Crystal, Symmetry, Theory, Result
HfPt2Au, Pmmn, r²SCAN, field gradient's asymmetry (Hf) 0.17; field gradient Vzz (Pt) -6.20 ×10²¹ V/m²; field gradient's asymmetry (Pt) 0.03
Mg2Ir5GaSi2, P4/mbm, r²SCAN, field gradient's asymmetry (Si) 0.63